First-principles data

Tl₂HSI (space group P4mm) by r2SCAN meta-GGA → heat of formation -0.52 eV/atom
Al3Ru2 (space group P-3m1) by r2SCAN meta-GGA → heat of formation -0.49 eV/atom
intermetallic LaNiCu₂ (space group R3m) by vdW-DF-cx → heat of formation -0.15 eV/atom
Co8B3C (space group P422) by r2SCAN meta-GGA (remark: doubtful) → heat of formation -0.02 eV/atom
W2Ru3Cu3 (space group Amm2) by r2SCAN+SOC → heat of formation 0.16 eV/atom
intermetallic Mg₃Ir₂Ag (space group P4/mmm) by r2SCAN meta-GGA → heat of formation -0.31 eV/atom
TlCu2NbS4 (space group Ama2) by r2SCAN meta-GGA → heat of formation -0.77 eV/atom
intermetallic LiScAuTl (space group F-43m) by PET-MAD-S 1.6 (machine-learned potential) → heat of formation -0.47 eV/atom
lanthanum zinc germanide LaZn₂Ge₂ (space group P-3m1) by r2SCAN+SOC → heat of formation -0.45 eV/atom
L12 PbPt₃ by vdW-DF2 → heat of formation -0.05 eV/atom
iridium silicide Ir₂Si (space group Fm-3m) by LAK → heat of formation -0.58 eV/atom
Hg₆Se₂Te₃S (space group C2) by optB86b-vdW (remark: doubtful: it includes the strain energy of another functional's geometry) → heat of formation -0.05 eV/atom
lithium calcium lead bromide Li₂CaPbBr₆ (space group R3) by rSCAN (remark: doubtful: it includes the strain energy of another functional's geometry) → heat of formation -1.80 eV/atom
ZrSr₂O₃F₂ (space group P4/nmm) by DFT (PBEsol) → heat of formation -3.49 eV/atom
barium tungsten sulfide BaWS₄ (space group I4₁/a) by AM05 (remark: doubtful: it includes the strain energy of another functional's geometry) → heat of formation -0.92 eV/atom
AgGaGeS4 (space group I-4) by AM05 → heat of formation -0.40 eV/atom
intermetallic ScAlGa (space group I4/mmm) by PET-OMat-S (machine-learned potential) → heat of formation -0.53 eV/atom
scandium gold carbide ScAuC₂ (space group Amm2) by SevenNet-l3i5 (machine-learned potential) (remark: doubtful: it relaxed to a cell whose proportions differ from the given one's by over 8%) → heat of formation 0.17 eV/atom
intermetallic Ta₉SnPb₂ (space group C2/m) by r2SCAN meta-GGA → heat of formation 0.16 eV/atom
AgInGa (space group Ima2) by DFT (PBEsol) → heat of formation -0.01 eV/atom
TiAgCuFr₂Te₄ (space group C222) by HSE06 hybrid DFT → heat of formation -0.85 eV/atom
Sr₂Ra₄Se₃S₃ (space group C2) by PET-MAD-S 1.6+D3(BJ) (machine-learned potential) → heat of formation -2.31 eV/atom
SrAg2GaSn (space group I4mm) by SevenNet-0 (machine-learned potential) → heat of formation -0.37 eV/atom
InAl₃PAsSb₂ (space group Cm) by r2SCAN meta-GGA → heat of formation -0.38 eV/atom
hafnium tin oxide HfSnO₄ (space group Cmmm) by DFT (PBEsol) → heat of formation -2.70 eV/atom
WNb₂CN₂ (space group Amm2) by HSE06 hybrid DFT → heat of formation -0.72 eV/atom
barium nickel silicide BaNiSi₂ (space group R3m) by SevenNet-0 (machine-learned potential) → heat of formation -0.50 eV/atom
chalcopyrite copper aluminum selenide (space group I-42d) by MACE-MPA-0 (machine-learned potential) → heat of formation -0.64 eV/atom
zirconium platinum germanide ZrPtGe₂ (space group P4/nmm) by DFT-LDA → heat of formation -0.72 eV/atom
HgCdC4N4S4 (space group I-4) by r2SCAN+SOC → heat of formation 0.11 eV/atom
NaCl2 (space group C2/m) by PET-OMAD-S (machine-learned potential) → heat of formation -1.24 eV/atom
MoSiB₄ (space group P6/mmm) by rSCAN → heat of formation 0.20 eV/atom